According to LAK + defect scattering theory, an Al-on-Si substitution in nickel monosilicide in Pnma, No. 62 (remark: not checked against measurements) has a direction-averaged residual resistivity per atomic percent in the dilute limit of 1.77 μΩ cm per at.%.